1. non-centrosymmetric orthorhombic ZrO₂ (Pca2_1) with a cation-site Al fraction of 12.5%, a compensating O-site vacancy fraction of 3.12% and the dopants filling neighbouring cation sheets one at a time perpendicular to the a direction, polarization flipped uniformly in a stress-free Zr₂₈Al₄O₆₂ cell, polar layers and nonpolar spacers trading roles: r2SCAN+rVV10 (remark: this method missed its lab check; the polar phase is strongly distorted; real films switch at far lower fields) intrinsic coercive field from the path's steepest slope (forward) 9.2 MV/cm, intrinsic coercive field from the path's steepest slope (backward) 2.3 MV/cm
2. cation–anion codoped Pca2₁ ZrO₂ (La on 6.25% of cation sites, Cl on 3.12% of anion sites), stress-free, single Zr₃₀La₂O₆₂Cl₂ special quasirandom structure, collective polarization reversal through the Pbcm intermediate with oxygen crossing the cation planes: LDA (remark: the same calculation in r2SCAN+rVV10 missed its lab check; real films switch at far lower fields) intrinsic coercive field from the path's steepest slope (forward) 14.0 MV/cm, intrinsic coercive field from the path's steepest slope (backward) 12.1 MV/cm
3. polar orthorhombic (Pca21) ZrO₂ with In on 6.25% of the cation sites and compensating vacancies on 1.56% of the O sites, (001)-oriented film at +2% epitaxial strain, biaxial, one Zr₃₀In₂O₆₃ special quasirandom structure, uniform switching through the Pbcm phase, oxygen ions passing through the cation planes: r2SCAN+rVV10 (remark: this method missed its lab check; real films switch at far lower fields) intrinsic coercive field from the path's steepest slope (forward) 15.9 MV/cm, intrinsic coercive field from the path's steepest slope (backward) 13.8 MV/cm
4. polar orthorhombic (Pca21) Hf0.5Zr0.5O2 with Sr on 3.12% of the cation sites and W on 3.12% of the cation sites, stress-free, one quasi-random Hf15Zr15SrWO64 cell, uniform polarization reversal with the polar and spacer layers swapping roles: PBEsol (remark: the same calculation in r2SCAN+rVV10 missed its lab check; real films switch at far lower fields) intrinsic coercive field from the path's steepest slope (forward) 11.1 MV/cm, intrinsic coercive field from the path's steepest slope (backward) 9.3 MV/cm
5. Al,W-codoped polar orthorhombic HfO₂ (Pca2₁) with 12.5% Al and 6.25% W on the cation sites, 0 GPa, one Hf₂₆Al₄W₂O₆₄ quasirandom supercell, spatially uniform +P to −P switching, tetragonal pathway: LDA (remark: the same calculation in r2SCAN+rVV10 missed its lab check; probably an upper bound; the tetragonal structure is distorted; real films switch at far lower fields) intrinsic coercive field from the path's steepest slope (forward) 12.7 MV/cm, intrinsic coercive field from the path's steepest slope (backward) 25.7 MV/cm
6. cation–anion codoped Pca2₁ Hf₀.₅Zr₀.₅O₂ (Al on 3.12% of cation sites, H on 1.56% of anion sites), 0 GPa, one Zr₁₆Hf₁₅AlO₆₃H quasirandom supercell, spatially uniform +P to −P switching, tetragonal pathway: r2SCAN+rVV10 (remark: this method missed its lab check; real films switch at far lower fields) intrinsic coercive field from the path's steepest slope (forward) 13.7 MV/cm, intrinsic coercive field from the path's steepest slope (backward) 10.5 MV/cm
7. Ge,Ti-codoped polar orthorhombic ZrO₂ (Pca2₁) with 3.12% Ge and 3.12% Ti on the cation sites, mechanically free, single SQS configuration Zr₃₀GeTiO₆₄, uniform polarization flip, spacer layers turn polar and polar layers turn into spacers: LDA (remark: the same calculation in r2SCAN+rVV10 missed its lab check; real films switch at far lower fields) intrinsic coercive field from the path's steepest slope (forward) 7.6 MV/cm, intrinsic coercive field from the path's steepest slope (backward) 8.4 MV/cm
8. polar orthorhombic (Pca21) ZrO2 with S on 6.25% of the anion sites, stress-free, Zr32O60S4 cell, uniform polarization reversal with oxygen crossing the cation planes, through Pbcm: LDA (remark: the same calculation in r2SCAN+rVV10 missed its lab check; real films switch at far lower fields) intrinsic coercive field from the path's steepest slope (forward) 9.7 MV/cm, intrinsic coercive field from the path's steepest slope (backward) 9.8 MV/cm
9. ZrO₂:Ce (Pca2₁, Ce on 6.25% of cation sites), Zr₃₀Ce₂O₆₄ SQS (one configuration), (001) film strained biaxially by +3%, collective polarization reversal with role reversal of polar and spacer layers: PBEsol (remark: the same calculation in r2SCAN+rVV10 missed its lab check; real films switch at far lower fields) intrinsic coercive field from the path's steepest slope (forward) 27.7 MV/cm, intrinsic coercive field from the path's steepest slope (backward) 25.9 MV/cm
10. Sc,P-codoped polar orthorhombic Hf₀.₅Zr₀.₅O₂ (Pca2₁) with 3.12% Sc and 3.12% P on the cation sites, mechanically free, single SQS configuration Hf₁₅Zr₁₅ScPO₆₄, uniform polarization flip, spacer layers turn polar and polar layers turn into spacers: r2SCAN (remark: the same calculation in r2SCAN+rVV10 missed its lab check; real films switch at far lower fields) intrinsic coercive field from the path's steepest slope (forward) 25.5 MV/cm, intrinsic coercive field from the path's steepest slope (backward) 15.7 MV/cm
11. polar orthorhombic (Pca21) Hf₀.₅Zr₀.₅O₂ with Ba on 3.12% of the cation sites and compensating vacancies on 1.56% of the O sites, (001)-oriented film at 0% epitaxial strain, biaxial, one Zr₁₆Hf₁₅BaO₆₃ special quasirandom structure, uniform switching through the Pbcm phase, oxygen ions passing through the cation planes: r2SCAN+rVV10 (remark: this method missed its lab check; real films switch at far lower fields) intrinsic coercive field from the path's steepest slope (forward) 16.6 MV/cm, intrinsic coercive field from the path's steepest slope (backward) 16.3 MV/cm
12. polar orthorhombic (Pca21) HfO₂ with Gd on 12.5% of the cation sites and compensating vacancies on 3.12% of the O sites, Hf₂₈Gd₄O₆₂ SQS (one configuration), (111) film strained biaxially by 0%, collective polarization reversal with role reversal of polar and spacer layers: PBEsol (remark: the same calculation in r2SCAN+rVV10 missed its lab check; real films switch at far lower fields) intrinsic coercive field from the path's steepest slope (forward) 9.1 MV/cm, intrinsic coercive field from the path's steepest slope (backward) 1.9 MV/cm